* Bi2In2S5O (No. 1), (010) in-plane biaxial strain of -2.25%: r2SCAN E_strained − E_unstrained 7.195 meV atom⁻¹, mean in-plane stress σ∥ (positive = tensile) -2.215 GPa
* TiNi2 (No. 63), uniaxially strained by +1% along [010]: HSE06 E_strained − E_unstrained 0.389 meV atom⁻¹, applied uniaxial stress (σ > 0 for tension) 0.957 GPa
* AgBC4N4 (P-43m), -3% uniaxial strain along [001]: SevenNet-l3i5 (machine-learned potential) E_strained − E_unstrained 0.481 meV atom⁻¹, applied uniaxial stress (σ > 0 for tension) -0.262 GPa
* delafossite AgGaO2 (No. 166), strained +3% in shear between [11-20] and [0001]: r2SCAN E_strained − E_unstrained 0.454 meV atom⁻¹, τ 0.409 GPa